DFT results

Crystal; Case; Theory; Remark; DW migration barrier, defect-free, same wall area [eV]
V_O at the 180° (010) DW in polar o-phase Hf0.5Zr0.5O2 (Pca2_1); with the tetragonal pattern kept and the polar layers in register, cations ordered in planes that alternate along c, at +1% biaxial strain across the polar axis, charge +2, defect at (0.25, 0.75, 0.25) of the non-polar parent's cell, 3-fold O site, one defect per 53 Å² of wall, wall moving with oxygen staying in its cation tetrahedron; r2SCAN+rVV10; not checked against measurements; 0.187
F substituting for O at the head-to-tail 90° (101) domain wall in tetragonal PbTiO3; charge +1, defect at (0.5, 0, 0.5) of the non-polar parent's cell, one defect per 89 Å² of wall; r2SCAN+rVV10; "not checked against measurements; a lower bound"; 0.043
Sc in place of Li at the 180° domain wall on (11-20) in R3c LiNbO3; the Y wall, charge +2, defect at (0.25, 0.25, 0.25) of the non-polar parent's rhombohedral cell, one defect per 82 Å² of wall; r2SCAN+rVV10; not checked against measurements; 0.212
a vacancy of O at the 180° domain wall on (010) in polar orthorhombic (Pca21) HfO2; with the tetragonal pattern kept and the polar layers in register, charge +2, defect at (0.25, 0.75, 0.25) of the non-polar parent's cell, 3-fold O site, one defect per 106 Å² of wall, wall moving with oxygen staying in its cation tetrahedron; HSE06 on r2SCAN+rVV10 geometries; not checked against measurements; 0.504
Sc substituting for Al paired with O substituting for N at the 180° domain wall on (21-30) in wurtzite AlN; an IDB* with a kink every 2½ cells, whose step moves those kinks, charge +1, defect at (0.333, 0.667, 0) and (0.333, 0.667, 0.5) of the non-polar parent's cell, one defect per 82 Å² of wall; r2SCAN on r2SCAN+rVV10 geometries; not checked against measurements; 1.027
substitutional Si on the Al site at the 180° domain wall lying in the (21-30) plane of wurtzite AlN; an IDB* with a kink every 2½ cells, whose step moves those kinks, at +2% biaxial strain across the polar axis, charge +1, one defect per 82 Å² of wall; PBEsol on r2SCAN+rVV10 geometries; not checked against measurements; 0.752
Y substituting for Hf paired with an O vacancy at the 180° domain wall on (010) in polar orthorhombic (Pca2₁) HfO2; with the tetragonal pattern kept and the polar layers in register, charge +1, defect at (0, 0, 0) and (0.25, -0.25, 0.25) of the non-polar parent's cell, 3-fold O site, one defect per 53 Å² of wall, wall moving with oxygen staying in its cation tetrahedron; HSE06 on r2SCAN+rVV10 geometries; not checked against measurements; 0.254
wz-ZnO with V_O at the 180° DW on (21-30); an IDB* with a kink every 2½ cells, whose step moves those kinks, charge +2, one defect per 89 Å² of wall; r2SCAN+rVV10; not checked against measurements; 0.491
Sr-for-Hf substitution at the (010)-plane 180° ferroelectric domain wall in o-phase (Pca2_1) Hf0.5Zr0.5O2; with the tetragonal pattern reversed and the polar layers in register, which is locally Pbca, cations ordered in planes that alternate along c, charge -2, defect at (0, 0, 0) of the non-polar parent's cell, one defect per 53 Å² of wall, wall moving with oxygen crossing the cation plane; r2SCAN on r2SCAN+rVV10 geometries; not checked against measurements; 0.774
substitutional Zr on the Ga site at the 180° domain wall lying in the (21-30) plane of wurtzite GaN; an IDB* with a kink every 2½ cells, whose step moves those kinks, charge +1, one defect per 87 Å² of wall; r2SCAN+rVV10; not checked against measurements; 1.138
La-for-Zr substitution at the (010)-plane 180° ferroelectric domain wall in o-phase (Pca2_1) ZrO2; with the tetragonal pattern kept and the polar layers in register, charge -1, defect at (0, 0, 0) of the non-polar parent's cell, one defect per 54 Å² of wall, wall moving with oxygen staying in its cation tetrahedron; r2SCAN+rVV10; not checked against measurements; 0.096
substitutional O on the N site at the 180° domain wall lying in the (21-30) plane of wurtzite AlN; an IDB* with a kink every 2½ cells, whose step moves those kinks, at +2% biaxial strain across the polar axis, charge +1, one defect per 82 Å² of wall; HSE06 on r2SCAN+rVV10 geometries; not checked against measurements; 0.824
Al in place of Zr paired with a vacancy of O at the 180° domain wall on (100) in polar orthorhombic (Pca21) ZrO2; with the tetragonal pattern reversed and the polar layers in register, charge +1, defect at (0, 0, 0) and (0.25, -0.25, -0.25) of the non-polar parent's cell, 3-fold O site, one defect per 51 Å² of wall, wall moving with oxygen crossing the cation plane; r2SCAN+rVV10; not checked against measurements; 0.077
Al-for-Hf substitution at the (100)-plane 180° ferroelectric domain wall in o-phase (Pca2_1) Hf0.5Zr0.5O2; with the tetragonal pattern reversed and the polar layers in register, cations ordered in planes that alternate along c, charge -1, defect at (0, 0, 0) of the non-polar parent's cell, one defect per 51 Å² of wall, wall moving with oxygen crossing the cation plane; HSE06 on r2SCAN+rVV10 geometries; not checked against measurements; 0.106
Sr substituting for Hf paired with an O vacancy at the 180° domain wall on (010) in polar orthorhombic (Pca2₁) HfO2; with the tetragonal pattern kept and the polar layers in register, charge 0, defect at (0, 0, 0) and (0.25, -0.25, 0.25) of the non-polar parent's cell, 3-fold O site, one defect per 53 Å² of wall, wall moving with oxygen staying in its cation tetrahedron; HSE06 on r2SCAN+rVV10 geometries; not checked against measurements; 0.254
(Mn_Ti–V_O) defect associate at the 180° domain wall lying in the (100) plane of tetragonal PbTiO3; with a and b clamped to SrTiO3, charge 0, defect at (0.5, 0.5, 0.5) and (0.5, 0.5, 0) of the non-polar parent's cell, one defect per 65 Å² of wall, wall moving held flat; PBEsol on r2SCAN+rVV10 geometries; not checked against measurements; 0.317